| crystal | case | theory | remark | adsorption energy, defined as E(adsorbate/surface) − E(surface) − E(free adsorbate) [eV] |
|---|---|---|---|---|
| SiMe3F adsorbed on Si(100)-(2×1), with one OH and one H on each dimer, and every OH on the same side of the row | non-dissociative adsorption, θ = 0.85 nm⁻² | HSE06-D3//r²SCAN+rVV10 | not checked against measurements | -0.49 |
| Si(OEt)4 adsorbed on bare anatase TiO2(101) | coverage 0.52 per nm², intact | r²SCAN+rVV10 | not checked against measurements; at best metastable, as a reacted form is lower in r2SCAN+rVV10 | -1.75 |